First-principles data

infinite-layer CaCuO2, Se_O center, 1 of 16 replaced by PBEsol → D(E) averaged from about 0.4 eV below to about 0.4 eV above EF 0.222 states/eV per atom
Zr2CuAl5 (Pbam, #55), Ta_Zr center, 1 of 8 replaced by MS-PBEl → D(E) averaged from about 0.4 eV below to about 0.4 eV above EF 0.270 states/eV per atom